According to r2SCAN+rVV10, PbSrTe2 (space group P-3m1) has a bulk elastic modulus of 40 GPa.
At the r2SCAN+rVV10 level, ordered Mg0.5Cd0.5Te (space group I-42d) shows a bulk elastic modulus of 40 GPa.
In experiments on SiO2 (phase not stated), the band gap is 9.0 eV (300 K). At the HSE06 level, siliceous ferrierite (SiO2) (space group Immm) shows a computed E_g of 7.48 eV.
At the r2SCAN level, the (100) surface plane of InRuSi2P5 (space group P1) (remark: may be polar) shows a specific surface energy of 1.08 J/m².